| Formula | Case | Theory | Remark | Result |
|---|---|---|---|---|
| tetragonal (P42/nmc) HfO2 with Y on 12.5% of the cation sites, Ge on 6.25% of the cation sites and compensating vacancies on 3.12% of the O sites | stress-free, one quasi-random Hf26Y4Ge2O62 cell | GGA-PBEsol | not checked against measurements; the tetragonal cell is distorted, and is tetragonal only on average | theoretical band gap (counting any defect levels) 4.30 eV |
| tetragonal (P42/nmc) Hf0.25Zr0.75O2 with Al on 12.5% of the cation sites and compensating vacancies on 3.12% of the O sites | stress-free, one quasi-random Zr21Hf7Al4O62 cell | LDA | not checked against measurements; the tetragonal cell is distorted, and is tetragonal only on average | theoretical band gap (counting any defect levels) 3.80 eV |
| an antiparallel bilayer of CdCl2 on SnSe2 in AbC AcB stacking | sites lettered from the bottom, anions in capitals, strained to a common lattice | HSE06 on r²SCAN+rVV10 geometries | not checked against measurements | theoretical band gap 1.49 eV |
| perovskite-phase SrTiO3 with Na occupying 4 of the Sr sites and Nb occupying 4 of the Ti sites in 8 formula units | SG P1, 1 SQS cell, unstressed | GGA-PBEsol | not checked against measurements | theoretical band gap 1.93 eV |
| La-doped polar orthorhombic HfO2 (Pca2₁) with La on 6.25% of cation sites and charge-compensating vacancies on 1.56% of O sites | film orientation (001), biaxial strain -2%, one Hf30La2O63 SQS, switching path: uniform, polar ↔ spacer layer swap | HSE06 on r²SCAN+rVV10 geometries | - | theoretical band gap (at the transition state) 5.29 eV |
| h-BN-like AlN with 8.33% Sb substitution on the cation sublattice, layers constrained to be planar | fully relaxed, single Al44Sb4N48 SQS | r²SCAN+rVV10 | the same calculation in HSE06 missed its lab check | theoretical band gap (counting any defect levels) 0.73 eV |
| Be/Zr co-doped rocksalt AlN with 16.7% Be and 16.7% Zr on the cation sites | fully relaxed, single Al32Be8Zr8N48 SQS | GGA-PBEsol | the same calculation in HSE06 missed its lab check | theoretical band gap (counting any defect levels) 1.72 eV |
| magnesium and zirconium co-doped zinc blende Al0.75Sc0.25N, 4.17 at.% Mg and 4.17 at.% Zr on the cation sublattice | fully relaxed, single Al32Sc12Zr2Mg2N48 SQS | HSE06 on r²SCAN+rVV10 geometries | this method missed its lab check | theoretical band gap (counting any defect levels) 3.67 eV |
| AlS/HfS2 bilayer with AlS in the GaSe structure on top, parallel, AbC AbbA stacking | stacking written from the bottom layer up, anion sites capitalized, lattice mismatch fully accommodated by strain | rev-vdW-DF2 | not checked against measurements | theoretical band gap 0.98 eV |
| Y-doped polar orthorhombic HfO2 (Pca2₁) with Y on 6.25% of cation sites and charge-compensating vacancies on 1.56% of O sites | in-plane cell vectors of the polar phase's (111) plane scaled by -2% biaxial strain, own orientation of lowest energy, one special quasi-random Hf30Y2O63 cell | HSE06 on r²SCAN+rVV10 geometries | not checked against measurements | theoretical band gap (counting any defect levels) 4.89 eV |
| wurtzite GaN alloyed with Mg and Mo at 12.5% and 4.17% of the cation sites, respectively | fully relaxed, single Ga40Mg6Mo2N48 SQS | HSE06 on r²SCAN+rVV10 geometries | this method missed its lab check | theoretical band gap (counting any defect levels) 1.89 eV |
| P21/c Hf0.5Zr0.5O2 with 6.25% of the cations replaced by Sc and 6.25% by P | fully relaxed, single Hf14Zr14Sc2P2O64 SQS | HSE06 on r²SCAN+rVV10 geometries | not checked against measurements | theoretical band gap (counting any defect levels) 5.37 eV |
| Hf0.5Zr0.5O2 (polar orthorhombic, No. 29) doped with La on 3.12% of cation sites and H on 1.56% of anion sites | fully relaxed, single Zr16Hf15LaO63H SQS | HSE06 on r²SCAN+rVV10 geometries | not checked against measurements | theoretical band gap (counting any defect levels) 5.63 eV |
| vdW bilayer of GaSe with zero twist angle and AbbA BccB stacking | anion sites in capitals, lowest plane first, at a biaxial strain of +2% | HSE06 on r²SCAN+rVV10 geometries | not checked against measurements | theoretical band gap 1.97 eV |
| polar orthorhombic (Pca21) Hf0.5Zr0.5O2 with La on 6.25% of the cation sites and Ta on 6.25% of the cation sites | (001) film at 0% biaxial strain, one quasi-random Hf14Zr14La2Ta2O64 cell, uniform polarization reversal through the tetragonal structure | HSE06 on r²SCAN+rVV10 geometries | - | theoretical band gap (at the transition state) 5.48 eV |
| tetragonal polymorph of ZrO2 (P42/nmc) with 6.25% of its cation sites taken by La and 6.25% by Nb | in-plane cell vectors of the polar phase's (001) plane scaled by -2% biaxial strain, own orientation of lowest energy, one special quasi-random Zr28La2Nb2O64 cell | HSE06 on r²SCAN+rVV10 geometries | not checked against measurements | theoretical band gap (counting any defect levels) 4.81 eV |
| ZrO2 + 6.25 at.% Sn (cation basis), orthorhombic Pbca, antipolar | in-plane cell vectors of the polar phase's (001) plane scaled by -2% biaxial strain, own orientation of lowest energy, one special quasi-random Zr30Sn2O64 cell | GGA-PBEsol | not checked against measurements | theoretical band gap (counting any defect levels) 3.56 eV |
| Ba-doped polar orthorhombic Hf0.75Zr0.25O2 (Pca2₁) with Ba on 6.25% of cation sites and charge-compensating vacancies on 3.12% of O sites | fully relaxed, single Hf23Zr7Ba2O62 SQS | r²SCAN | not checked against measurements | theoretical band gap (counting any defect levels) 4.24 eV |
| bilayer of WSiGeN4 (N-Si-N-W-N-Ge-N from the bottom) on MoSi2N4 in AbBcBbA BaAcAaB stacking | stacking written from the bottom layer up, anion sites capitalized, lattice mismatch fully accommodated by strain | HSE06 on r²SCAN+rVV10 geometries | not checked against measurements | theoretical band gap 1.81 eV |
| ZnO, layered hexagonal, buckling suppressed by constraint, Hf dopant on 2.08% and compensating V_cation on 2.08% of cation sites | fully relaxed, single Zn46HfO48 SQS | HSE06 on r²SCAN+rVV10 geometries | this method missed its lab check | theoretical band gap (counting any defect levels) 2.84 eV |
| polar Pca2₁ ZrO2 with anion-site N at 3.12% and charge-compensating O vacancies at 1.56% of the O sites | in-plane lattice fixed to that of the (111)-oriented polar phase under -2% biaxial strain, own lowest-energy orientation, Zr32O61N2 supercell | HSE06 on r²SCAN+rVV10 geometries | not checked against measurements | theoretical band gap (counting any defect levels) 4.75 eV |
| orthorhombic antipolar Hf0.75Zr0.25O2 (space group No. 61, Pbca) containing scandium on 6.25% of its cation sites and charge-balancing oxygen vacancies on 1.56% of its O sites | fully relaxed, single Hf23Zr7Sc2O63 SQS | HSE06 on r²SCAN+rVV10 geometries | not checked against measurements | theoretical band gap (counting any defect levels) 5.17 eV |
| magnesium and tungsten co-doped zinc blende GaN, 25 at.% Mg and 8.33 at.% W on the cation sublattice | fully relaxed, single Ga32Mg12W4N48 SQS | r²SCAN+rVV10 | the same calculation in HSE06 missed its lab check | theoretical band gap (counting any defect levels) 1.35 eV |
| (111)-stacked superlattice of MgO and CaO, both in the sodium chloride structure | (m, n) = (3, 1) cation layers, stress σ = 0, space group R-3m | HSE06 on r²SCAN+rVV10 geometries | not checked against measurements | theoretical band gap 6.10 eV |